Simulation summary

HSE06 gives Cu on Zn's site next to S on O's site in wurtzite ZnO (space group P63mc) (charge +2, spin 1/2, about C1 symmetry, nucleus: Zn with 4 O at 1.91 to 2.03 Å and 1 Cu at 2.59 Å, 2.59 Å from the atom with the most spin) (remark: the isotropic part lacks core polarization) an isotropic hyperfine coupling constant of ⁶⁷Zn of -7.26 MHz and a Zn-67 anisotropic HFCC A_dip (A∥ = A_iso + 2A_dip) of 0.82 MHz.